Within WC, La on the Sr site (LaSr) (4-fold site) in tetragonal Sr$_5$Si$_2$Se in #123 (5% La) is found to have a density of electronic states g(E) within roughly 0.4 eV on either side of the Fermi level of 0.635 states/eV per atom.